When HfSb2 in No. 129 (relaxed using the r2SCAN functional) is calculated with DFT-HSE06, the average Fermi velocity is 8.26 ×10⁵ m/s.